DFT results

According to HSE06, a complex of H at an interstitial site and substitutional C in Si (charge 0, spin 1/2, about C3v symmetry, nucleus: Si with 4 Si at 2.34 to 2.36 Å, 3.55 Å from the atom with the most spin, mean of 3 alike) (remark: the isotropic part lacks core polarization) has a ²⁹Si a$_{iso}$ of -35.2 MHz and an axial spin-dipolar term b of the ²⁹Si A-tensor (A∥ = a$_{iso}$ + 2b) of -3.01 MHz.